At the DFT-PBEsol level, Mg in the core of the Σ5 (001) CSL twist boundary in bcc Mo (1.01 solute atoms/nm²) (remark: the same calculation in r2SCAN missed its lab check) shows a segregation energy at the most favorable segregation site, referenced to the lowest-energy bulk Mo site (negative means segregation is favorable) of -0.26 eV.